DFT results

crystal; system; method; remark; stable charge across the gap of ZnO [e]
Sn on Zn's site near the interface of amorphous Al2O3 on ZnO(11-20); in the ZnO, 2.3 Å away from interface 1; r2SCAN; "one site in one model; shallow levels aren't counted"; 2